| Compound | Symmetry | System | Theory | Remark | Result | measured |
|---|---|---|---|---|---|---|
| Ag3LaGa2O6 | C2/m | +1% uniaxial strain along [100] | hybrid DFT (HSE06) | - | longest Ag–X distance (X = first-shell neighbor) 2.083 Å; mean ε$_{trans}$ -0.242 % | - |
| orthorhombic Ti$_3$MoIn$_2$ | Cmmm | - | DFT-PBEsol | - | bulk elastic modulus 130 GPa | - |
| Mg4SSeTe2 | P-4m2 | - | DFT-PBEsol | - | bulk elastic modulus 43 GPa | - |
| tetragonal CsRbCu$_2$F$_6$ | I422 | at 6 GPa | MS-B86bl | - | average volume per atom 14 Å3/atom | - |
| cubic perovskite rubidium nickel fluoride | - | - | SevenNet-0 (machine-learned potential) | - | bulk elastic modulus 71 GPa | - |
| trigonal Ti$_2$Pt$_3$S$_4$Se$_6$ | P3m1 | at 4 GPa | HSE06+D3(BJ) | - | calculated band gap 0.0 eV | - |
| MoRu2Ni | P4/mmm | +0.8% uniaxial strain along [100] | SevenNet-l3i5 (machine-learned potential) | - | energy relative to the unstrained structure 0.527 meV per atom; σ (uniaxial, tension positive) 1.557 GPa | - |
| C12H16CdN2S8 | C2/m | - | HSE06+D3(BJ) | - | calculated minimum direct energy gap 2.377 eV | - |
| tetragonal Fe$_5$Co$_4$Ni | P4/m | - | MEAM (force field) | - | average volume per atom 12 Å3/atom | - |
| Y2Sc2O | P4/mmm | - | MACE-MPA-0 (machine-learned potential) | - | isotropic shear modulus μ (Hill approximation) 46.93 GPa; Young's modulus (Voigt–Reuss–Hill average) 116.4 GPa; C$_{11}$ 116.1 GPa; C$_{12}$ 49.50 GPa; C$_{13}$ 57.53 GPa; C$_{33}$ 111.1 GPa | - |
| rhombohedral Re$_3$ZrS$_4$Te$_4$ | R3m | - | BEEF-vdW | - | DOS within ~0.4 eV of E$_F$ 0.450 states/eV per atom | - |
| tetragonal TiMnIrNi | P4$_2$/mmc | at the lattice parameters of TiMnIrRu | DFT-PBEsol | - | net magnetic moment μ 1.0 μ_B/atom | - |
| Rb2AgLuF6 | Fm-3m | - | PET-MAD-S 1.6 (machine-learned potential) | - | isotropic shear modulus μ (Hill approximation) 14.06 GPa; Young's modulus (Voigt–Reuss–Hill average) 38.23 GPa; C$_{11}$ 79.88 GPa; C$_{12}$ 27.91 GPa; C$_{44}$ 9.09 GPa; Poisson's ratio (Hill) 0.359 | - |
| MnNi5 | Cmmm | - | DFT (r2SCAN) | - | DOS within ~0.2 eV of E$_F$ 0.630 states/eV per atom; spin polarization ratio near the Fermi energy -55.59 %; maximum local spin moment 3.544 Bohr magnetons | - |
| orthorhombic Mn$_3$B$_4$ | Immm | - | DFT (r2SCAN) | - | DOS within ~0.2 eV of E$_F$ 0.320 states/eV per atom; spin polarization ratio near the Fermi energy -2.05 %; maximum local spin moment 2.404 Bohr magnetons | ordered moment = 2.92 μB (powder, for Mn, Mn at 2(c) site, neutron diffraction) |
| monoclinic NbRh | P2/m | - | BLYP | doubtful: it includes the strain energy of another functional's geometry | formation enthalpy -0.4 eV per atom | - |
| orthorhombic FeCo$_7$ | Fmmm | - | DFT (r2SCAN) | - | average volume per atom 11 Å3/atom | - |
| brownmillerite barium indate | - | +2% uniaxial deformation along [010], cell otherwise fixed | r²SCAN+D3(BJ) | - | electron effective mass m* 0.27 m₀ | - |
| Al3BN4 | P-6m2 | - | PET-OMAD-S (machine-learned potential) | - | average volume per atom 9 Å3/atom | - |
| alpha-boron | R$\bar{3}$m | - | TASK | - | electron effective mass m* 0.55 m₀ | B (β-rhombohedral, R-3m): electron mass = 4.5 m_e |
| hexagonal LaCuS$_2$ | P6$_3$/mmc | - | AM05 | - | formation enthalpy -1.3 eV per atom | - |
| rhombohedral Mn$_3$CdO$_4$ | R$\bar{3}$m | - | LDA+U | - | average volume per atom 11 Å3/atom | - |
| beta-lead dioxide | - | ε$_{biax}$ = +3% in the (001) plane | DFT (r2SCAN) | - | strain perpendicular to the (001) plane -2.307 % | - |
| Sr2B2SiO7 | P-421m | - | DFT-PBEsol | - | electron effective mass m* 0.54 m₀ | - |
| orthorhombic HfVW$_2$N$_2$ | Amm2 | - | optB86b-vdW | - | DOS within ~0.2 eV of E$_F$ 0.563 states/eV per atom | - |
| OsNi6Cu | P4/mmm | - | MACE-MPA-0 (machine-learned potential) | - | formation enthalpy 0.1 eV per atom | - |
| monoclinic MgSnSb$_2$O$_8$ | C2/m | - | MACE-MPA-0+D3(BJ) (machine-learned potential) | - | formation enthalpy -1.7 eV per atom | - |
| monoclinic In$_4$NP$_2$Sb | Pm | - | hybrid DFT (HSE06) | - | DOS within ~0.2 eV of E$_F$ 0.095 states/eV per atom | - |
| FrLiHgTe2 | I-4m2 | - | DFT-PBEsol | - | polycrystalline shear wave velocity 1.340 km s⁻¹; elastic Debye temperature θ$_D$ 137.9 K | - |
| MgMnO8W2 | P2 | parallel spin alignment | PBEsol+U | doubtful: the cell isn't fully relaxed | maximum local spin moment 4.587 Bohr magnetons | - |
| rhombohedral Sc$_2$NiVO$_6$ | R3 | - | DFT-PBEsol | - | net magnetic moment μ 0.1 μ_B/atom | - |
| hexagonal Mg$_3$PN$_3$ | P6$_3$/mmc | - | PET-OMat-S (machine-learned potential) | - | average volume per atom 13 Å3/atom | - |